rhombohedral NdOF (R-3m), (11-20) surface, 3.9 Å film
functional: SOGGA
E_vac − E_VBM: 3.14 eV